First-principles data

Crystal, Space group, Case, Method, Average nearest-neighbor distance around In (CN = 6) [Å]
AuAgInSn, Pmm2, 1 + 1 superlattice, GGA-PBEsol, 2.832